Crystal; Space group; Case; Theory; Remark; Result
CuAl2; I4/mcm; Fe migration by the vacancy mechanism, on Al's site, paired with a vacancy of Al; DFT-r2SCAN; -; "Bader charge of Fe (in the lowest state) -0.14 e; magnetic moment of Fe (in the lowest state) 2.85 μB; relaxation volume (in the lowest state) -7.4 Å³; shortest Fe-Al distance (in the lowest state) 2.56 Å; shortest Fe-Cu distance (in the lowest state) 2.62 Å"
Fe adatom on a free-standing 1H-WS2 monolayer containing a single top-layer S vacancy; -; adsorbed from above; r2SCAN+rVV10; -; "Bader charge of Fe 0.33 e; Hirshfeld moment of Fe 2.67 μB; net spin moment 2 μB; shortest Fe-W distance 2.55 Å"
Ta; No. 229; Fe on Ta's site at the coherent twin boundary on (112), with an in-plane translation away from the ideal structure; DFT-r2SCAN; -; "Bader charge of Fe (on the site nearest the fault plane) -0.58 e; distance from Fe to its nearest atom (on the site nearest the fault plane) 2.752 Å; Bader charge of Fe (far from the fault) -0.70 e; distance from Fe to its nearest atom (far from the fault) 2.775 Å; relaxation volume (far from the fault) -6.9 Å³"
an extra Fe atom in amorphous SiO2; -; charge 0, mean over cells' lowest sites; DFT-r2SCAN; a learned potential made the glass; "Bader charge of Fe 0.97 e; net spin moment 4 μB"
one Fe atom on suspended graphene containing a single C vacancy; -; at its adsorption site; r2SCAN+rVV10; -; "Bader charge of Fe 0.81 e; Hirshfeld moment of Fe 1.70 μB; net spin moment 2 μB; shortest Fe-C distance 1.78 Å"
WSi2; No. 139; Fe on W's site at the stacking fault on (110), fault vector 1/4[1-11]; DFT-r2SCAN; -; "Bader charge of Fe (on the site nearest the fault plane) 0.10 e; distance from Fe to its nearest atom (on the site nearest the fault plane) 2.513 Å; Bader charge of Fe (far from the fault) 0.13 e; distance from Fe to its nearest atom (far from the fault) 2.564 Å; relaxation volume (far from the fault) -3.2 Å³"
ZnO; No. 186; Fe on Zn's site at the I2 stacking fault on (0001), in the q = +1 charge state; DFT-r2SCAN; -; "Bader charge of Fe (on the site nearest the fault plane) 1.73 e; distance from Fe to its nearest atom (on the site nearest the fault plane) 1.901 Å; Bader charge of Fe (far from the fault) 1.74 e; distance from Fe to its nearest atom (far from the fault) 1.9 Å"
individual Fe atom on a free-standing 1H-MoSe2 membrane with a single-atom Mo vacancy; -; at its adsorption site; r2SCAN+rVV10; -; "Bader charge of Fe 0.72 e; Hirshfeld moment of Fe 1.79 μB; net spin moment 2 μB; shortest Fe-Se distance 2.41 Å"
one Fe atom on free-standing monolayer 1H-MoS2 with two neighbouring S vacancies in the upper face; -; where it lands from below; r2SCAN+rVV10; -; "Bader charge of Fe 0.81 e; Hirshfeld moment of Fe 2.84 μB; net spin moment 2 μB; shortest Fe-S distance 2.20 Å; shortest Fe-Mo distance 2.59 Å"
TiAl3; No. 139; vacancy-assisted iron migration, occupying the Al lattice site, associated with a missing Al atom; DFT-r2SCAN; -; "Bader charge of Fe (in the lowest state) -0.60 e; magnetic moment of Fe (in the lowest state) 2.91 μB; relaxation volume (in the lowest state) -3.8 Å³; shortest Fe-Ti distance (in the lowest state) 2.67 Å; shortest Fe-Al distance (in the lowest state) 2.79 Å"
NiAl; No. 221; iron dopant on a nickel site; DFT-r2SCAN; -; "Bader charge of Fe -2.18 e; magnetic moment of Fe 1.44 μB; relaxation volume 0.7 Å³; shortest Fe-Al distance 2.47 Å; shortest Fe-Ni distance 2.88 Å"
GaN; No. 186; Fe on Ga's site at the extrinsic stacking fault on (0001), in the q = 0 charge state; DFT-r2SCAN; -; "Bader charge of Fe (on the site nearest the fault plane) 1.52 e; distance from Fe to its nearest atom (on the site nearest the fault plane) 1.963 Å; Bader charge of Fe (far from the fault) 1.54 e; distance from Fe to its nearest atom (far from the fault) 1.967 Å; relaxation volume (far from the fault) 0.9 Å³"
single Fe atom on free-standing monolayer 1H-TaS2 with one S of the top layer substituted by O; -; landing site for approach from below; rev-vdW-DF2; -; "Bader charge of Fe 0.59 e; Hirshfeld moment of Fe 2.72 μB; net spin moment 4.33 μB; shortest Fe-S distance 2.15 Å; shortest Fe-Ta distance 2.78 Å"
Fe (single atom) / free-standing 1L h-BN with one V_B; -; at its adsorption site; r2SCAN+rVV10; -; "Bader charge of Fe 1.45 e; Hirshfeld moment of Fe 3.95 μB; net spin moment 5 μB; shortest Fe-N distance 1.83 Å"
NiSi; No. 62; iron dopant on a silicon site; DFT-r2SCAN; -; "Bader charge of Fe 0.57 e; magnetic moment of Fe 3.18 μB; relaxation volume 0.8 Å³; shortest Fe-Ni distance 2.40 Å; shortest Fe-Si distance 2.61 Å"
Ge; No. 227; interstitial Fe at the intrinsic stacking fault on (111), in the q = 0 charge state; r2SCAN (VASP); -; "Bader charge of Fe (on the lowest site in the fault) 0.2 e; shortest Fe-Ge distance (on the lowest site in the fault) 2.285 Å; Bader charge of Fe (far from the fault) 0.3 e; shortest Fe-Ge distance (far from the fault) 2.483 Å; relaxation volume (far from the fault) 5.2 Å³"
single Fe atom on free-standing monolayer 1H-MoTe2 with one Te of the top layer substituted by O; -; landing site for approach from below; r2SCAN+rVV10; -; "Bader charge of Fe 0.45 e; Hirshfeld moment of Fe 2.89 μB; net spin moment 4 μB; shortest Fe-Te distance 2.48 Å; shortest Fe-Mo distance 2.71 Å"
Cu; No. 225; Fe on Cu's site at the intrinsic stacking fault on (111); DFT-r2SCAN; an electronic state is unsure; "Bader charge of Fe (on the site nearest the fault plane) 0.43 e; distance from Fe to its nearest atom (on the site nearest the fault plane) 2.532 Å; Bader charge of Fe (far from the fault) 0.42 e; distance from Fe to its nearest atom (far from the fault) 2.535 Å; relaxation volume (far from the fault) 1.4 Å³"
Fe single atom + V_S(top) in free-standing 1T-SnS2 monolayer; -; landing site for approach from below; r2SCAN+rVV10; -; "Bader charge of Fe 0.93 e; Hirshfeld moment of Fe 3.28 μB; net spin moment 4 μB; shortest Fe-S distance 2.17 Å; shortest Fe-Sn distance 2.72 Å"
one Fe atom on free-standing pristine monolayer 1T-TiS2; -; where it lands; r2SCAN+rVV10; -; "Bader charge of Fe 0.77 e; Hirshfeld moment of Fe 2.80 μB; net spin moment 2 μB; shortest Fe-S distance 2.17 Å; shortest Fe-Ti distance 2.77 Å"
Mo; No. 229; vacancy-assisted iron migration, occupying the Mo lattice site, associated with a missing Mo atom; DFT-r2SCAN; -; "Bader charge of Fe (at the transition state) -0.09 e; magnetic moment of Fe (at the transition state) 2.72 μB; relaxation volume (at the transition state) -9.3 Å³; shortest Fe-Mo distance (at the transition state) 2.65 Å"
Au; No. 225; Fe on Au's site at the intrinsic stacking fault on (111); DFT-r2SCAN; an electronic state is unsure; "Bader charge of Fe (on the site nearest the fault plane) 0.88 e; distance from Fe to its nearest atom (on the site nearest the fault plane) 2.854 Å; Bader charge of Fe (far from the fault) 0.88 e; distance from Fe to its nearest atom (far from the fault) 2.855 Å; relaxation volume (far from the fault) -3.5 Å³"
Al3Sc; No. 221; Fe on Sc's site at the antiphase boundary on (111), fault vector 1/2[1-10]; DFT-r2SCAN; -; "Bader charge of Fe (on the site nearest the fault plane) -0.55 e; distance from Fe to its nearest atom (on the site nearest the fault plane) 2.633 Å; Bader charge of Fe (far from the fault) -0.30 e; distance from Fe to its nearest atom (far from the fault) 2.809 Å; relaxation volume (far from the fault) -8.8 Å³"
TiN; No. 225; iron interstitial defect; DFT-r2SCAN; -; "Bader charge of Fe 0.40 e; magnetic moment of Fe 0.0 μB; relaxation volume 15.6 Å³; shortest Fe-N distance 1.92 Å; shortest Fe-Ti distance 2.13 Å"